First-principles data

Task: estimate the HSE06 hybrid DFT result for BaCa3P4As4 (Cm) (remark: doubtful: it includes the strain energy of another functional's geometry).
Answer: ΔE_mix vs. P21/m BaPAs and P21/m CaPAs 28.01 meV per atom